CsRbSn2O3 (C2)
functional: LDA
conduction-band effective mass: 1.01 m0